First-principles data

Formula; Symmetry; System; Theory; Remark; Result
Al(N(CH3)2)Br2 adsorbed on Al-terminated Al3Ta(110); -; -; rev-vdW-DF2; this method missed its lab check on binding energies; "harmonic Gibbs free energy of adsorption at 10 Pa and 200 °C -1.36 eV; harmonic Gibbs free energy of adsorption at 10 Pa and 300 °C -1.07 eV; harmonic Gibbs free energy of adsorption at 10 Pa and 400 °C -0.78 eV"
zinc-blende GeSi; F-43m; interstitial Cr; r²SCAN; -; "Bader charge on Cr for defect charge state q = +1 0.76 e; Bader charge on Cr for defect charge state q = 0 0.67 e"
an isolated pair of neutral Mn and Bi atoms; -; lowest electronic state found, head-on collision, by centre-of-mass energy; scalar-relativistic CCSD(T); "not checked against measurements; lacks spin-orbit coupling, which matters here"; "minimum approach distance at an energy of 1 eV 2.148 Å; minimum approach distance at an energy of 3 eV 1.977 Å; minimum approach distance at an energy of 10 eV 1.729 Å; minimum approach distance at an energy of 30 eV 1.466 Å; minimum approach distance at an energy of 100 eV 1.171 Å; minimum approach distance at an energy of 300 eV 0.905 Å"
gas-phase dissociative electron attachment e⁻ + ScCl2(OMe) → ScCl(OMe) + Cl⁻; -; -; r²SCAN-D4//ωB97X-D3(BJ); not checked against measurements; reaction threshold energy from thermochemistry at 0 K 1.72 eV
slab model of the tetragonal ZrO2 (100) surface (P42/nmc, free-standing, 8 cation layers); -; indexed on a 3.6 × 3.6 × 5.2 Å cell, with 3 HCl taken up on each face per 37 Å² cell; LDA on r²SCAN+rVV10 geometries; "not checked against measurements; rough, as the bare film leaves this phase"; reaction energy per HCl taken up by the bare film (negative if exothermic) -1.657 eV
HfCp(NH) adsorbed on Hf/N-terminated HfN(100); -; -; RPBE//rev-vdW-DF2; "the same calculation in rev-vdW-DF2 missed its lab check; the program warned about an electronic state"; energy of formation from Hf(s), CH4(g), NH3(g) and H2(g) 4.80 eV
gaseous Bi(vinyl)3; -; name: trivinylbismuth; CCSD(T)//ωB97X-D3(BJ); not checked against measurements; "vertical ionisation energy (VIE) 8.45 eV; adiabatic ionization potential 8.03 eV"
B2 LuZn; Pm-3m; -; RPBE + Boltzmann transport with electron-phonon scattering; the same calculation in r2SCAN missed its lab check on Hall coefficients for a constant mean free path; "ordinary R_H (295 K, B → 0) -0.895 ×10⁻¹⁰ m³/C; phonon-limited Hall mobility μ_H at 295 K 4.5 cm²/(V s)"
gaseous ReF2⁺; -; quintet, cation of: rhenium difluoride; ωB97X-D3(BJ); -; zero-point energy 0.107 eV
atomic Cl adsorbed on bare CoSi2(111), ending in a Si-Co-Si trilayer; -; coverage 0.91 per nm²; vdW-DF2; not checked against measurements; "adsorption energy (negative if bound) -2.92 eV; adsorption energy relative to ½ Cl2 -1.78 eV"
diamond-cubic germanium; -; Ru(Ge), neutral, 1e20 defects/cm³, 300 K, relaxation-time approximation; PBEsol (partly with r²SCAN force constants) + T-matrix and Boltzmann transport; "the same calculation in r2SCAN missed its lab check; from a small supercell, whose images affect the defect strongly; the host's gap nearly or wholly closes in this functional; sensitive to a small gap between the defect's levels"; "cut-off frequency below which phonon modes account for 50% of the lattice heat conduction 1.0 THz; phonon mean free path ℓ at which the normalised accumulated κ is 50% 660 nm"
anatase cell of 8 TiO2 units with 3 of its titanium atoms replaced by hafnium; -; one quasi-random cell, stress-free, space group P2, the ideal anatase cell's axes a ≤ b; PBEsol on r²SCAN+rVV10 geometries; not checked against measurements; "average BEC of O along a -3.01 e; mean Born charge of oxygen in the b direction -3.01 e; average dynamical effective charge of oxygen in the c direction -2.67 e"
wurtzite AlN; P63mc; vacancy of N next to interstitial H, charge +1, spin 1/2, about C1 symmetry, nucleus: Al with 3 N at 1.85 to 1.89 Å, 3.17 Å from the atom with the most spin; HSE06; "this charge is never the stable one; the isotropic part lacks core polarization"; "a_iso(²⁷Al) 216 MHz; ²⁷Al dipolar hyperfine coupling b (A_∥ = a_iso + 2b) 20.7 MHz"
decomposition of surface-bound CCH2CH2CH(O)CHC to surface-bound CCHCH2CH(O)CHC and hydrogen adatom on W(110); -; -; optB88-vdW//rev-vdW-DF2; the same calculation in rev-vdW-DF2 missed its lab check; activation barrier relative to the adsorbed reactant 0.43 eV
the second transition state in the aqueous cleavage of the Si-Ge bond of Si(OSiH3)(GeH3)2-GeH3 (a cluster model of SiGe under its native oxide) by HF; -; "3 further explicit waters, etchant at 1 mol/L, associative path; at this point: Si-Ge breaks and H transfer"; ωB97M-V/SMD//B3LYP-D4; -; "bond order (Wiberg) of the Si–Ge linkage to the departing fragment 0.15; IAO net charge q(Si) of the central atom 1.11 e; intrinsic atomic orbital (IAO) charge of the departing germanium -0.37 e"
gaseous AsOI; -; name: iodooxoarsenic; ωB97M-V//ωB97X-D3(BJ); -; multiplicity of the most stable spin state 1
aqueous oxidation of the Si-Si bond of SiHF-Si on an edge of a ten-atom cage cut from silicon and capped with H, as on a (100) face (a cluster model of silicon) by peracetic acid; -; 3 further explicit waters, etchant at 1 mol/L, multistep oxidation; ωB97M-V/SMD//B3LYP-D4; this method missed its lab check; "Gibbs free energy of the reactant complex relative to the separated reactants at 25 °C 19.5 kJ/mol; ΔG(separated reactants → intermediate adduct) at 25 °C 31.4 kJ/mol; G(product complex) − G(separated reactants) at 25 °C -484.4 kJ/mol"
nitrogen-doped t-HfO2 (P42/nmc), anion-site dopant fraction 3.12%, compensating oxygen-vacancy fraction 1.56% of O sites; -; stress-free, Hf32O61N2 cell; HSE06 on r²SCAN+rVV10 geometries; "not checked against measurements; the tetragonal cell is distorted, and is tetragonal only on average"; theoretical VBM–CBM gap (counting any defect levels) 5.40 eV
He–Ni pair (neutral atoms, isolated); -; lowest electronic state found, the interaction energy over the bare nuclei's repulsion; scalar-relativistic r²SCAN; not checked against measurements; "V(r)/[Z₁Z₂e²/(4πε₀r)] at a separation of 0.6 Å 0.0492; V(r)/[Z₁Z₂e²/(4πε₀r)] at a separation of 0.7 Å 0.0332; V(r)/[Z₁Z₂e²/(4πε₀r)] at a separation of 0.8 Å 0.0220; V(r)/[Z₁Z₂e²/(4πε₀r)] at a separation of 0.9 Å 0.0142; V(r)/[Z₁Z₂e²/(4πε₀r)] at a separation of 1 Å 0.00906; V(r)/[Z₁Z₂e²/(4πε₀r)] at a separation of 1.1 Å 0.00579"
amorphous In-Ga-Zn-O (In:Ga:Zn = 2:1:3); -; "Zn atom (neighbours O at 1.92, 2.09 and 2.13 Å; H at 1.54 Å; nearest metal Zn at 3.04 Å; 1.54 Å from the defect) at an O vacancy holding one H (charge -1; as H on metal; the missing O was bonded to 1 In, 2 Ga and 1 Zn; nearest metals Ga at 1.3 Å, In at 1.7 Å, Zn at 2.7 Å, Ga at 3.1 Å and Zn at 3.3 Å)"; HSE06 ΔSCF on r²SCAN geometries; "not checked against measurements; a learned potential made the glass; metals trap two of the electrons, and in HSE06 such forms are almost never as stable as charge +1; without the cell's charged background, about 0.2 eV higher per unit of positive charge"; core-electron binding energy shift ΔCEBE of Zn 2p from the Zn mean in the defect-free film -0.14 eV
Rh; Fm-3m; randomly placed interstitial N atoms, 12.0 per 100 lattice sites; r²SCAN on PBEsol geometries; -; "estimated relative weight of Rh states in the Fermi-level PDOS 99 %; estimated relative weight of N states in the Fermi-level PDOS 1 %"
dangling bond on a Si atom back-bonded to three Si, near the interface between SiO2 and Si-strained Si0.75Ge0.25(001); -; 0.8 Å into the Si0.75Ge0.25 from interface 2, total charge +1, reaction: Si-H + H in a bond of the channel → bare Si + H2; r²SCAN + transition-state theory with a kT/h prefactor; "one path at one site in one model; the same calculation in HSE06 missed its lab check"; "log10 of the backward rate constant in s⁻¹, including ZPE correction, at 125 °C 8.8; log10 of the backward rate constant in s⁻¹, including ZPE correction, at 400 °C 10.7"
hexagonal lithium monoboride; P6_3/mmc, #194; r2SCAN structure; r²SCAN + Boltzmann transport with a constant mean free path; "this method missed its lab check; the lattice has imaginary phonons at 295 K in one or more functionals; the mean Hall coefficient's sign depends on the scattering that is assumed; the bands' parts of the mean Hall coefficient nearly cancel, so unequal scattering could change even its sign; so anisotropic that a polycrystal's value can lie far from the mean"; "ordinary Hall effect (OHE) coefficient in a weak a-axis magnetic field at 295 K (negative for electrons) -5.53 ×10⁻¹⁰ m³/C; ordinary Hall resistivity per unit field ρ_H/B at 295 K for weak B along c (negative for electron-like conduction) 0.552 ×10⁻¹⁰ m³/C; orientationally averaged weak-field ordinary Hall coefficient at 295 K -3.51 ×10⁻¹⁰ m³/C"
interstitial hydrogen close to the interface between pseudomorphic Al0.25Ga0.75N and GaN(0001); -; 5.2 Å into the Al0.25Ga0.75N from interface 2, the N face, (000-1), of GaN against Al0.25Ga0.75N, bonded to 1 Ga + 1 N at charge +1, bonded to 3 Ga at charge -1; HSE06; "one site in one model; one charge is only metastable; this method missed its lab check"; "energy of the +1/0 transition level relative to the valence-band edge of GaN 3.61 eV; E_c − E(+1/0), GaN -0.40 eV; energy of the +1/0 transition level relative to the valence-band edge of Al0.25Ga0.75N 3.87 eV; E_c − E(+1/0), Al0.25Ga0.75N -0.16 eV"